Simulation summary

crystal  system  theory  remark  result
thermal ALD of Ru on Ru(0001) from [RuCl2(CO)3]2, then HI, then H2  doses: 10 Pa for 2 s then 100 Pa for 10 s then 100 Pa for 10 s, with 5 s purges  a mean-field microkinetic model on RPBE//rev-vdW-DF2 (worse than guessing on published processes)  this model missed its lab check; the model has no sink for the precursor's carbon, so any that stays limits growth; unlimited, CVD-like growth from an endless supply of gas  net Ru growth per cycle (400 °C) 5.3 atoms/nm²
thermal ALD of RuSi on Ru/Si-terminated CsCl-type RuSi(110) from Ru(dmbd)(CO)3, then SiH3CH3  doses: 10 Pa for 2 s then 100 Pa for 10 s, with 5 s purges, dmbd: 2,3-dimethylbutadiene  a mean-field microkinetic model on RPBE//rev-vdW-DF2 (worse than guessing on published processes)  this model missed its lab check; growth from the precursor alone may be false; the model has no sink for the precursor's carbon, so any that stays limits growth; no growth of RuSi, with solid C favoured; that may be false, as this functional puts deposition too far uphill; not yet steady  net Ru growth per cycle (200 °C) 0.00 atoms/nm²; net Si growth per cycle (200 °C) 0.00 atoms/nm²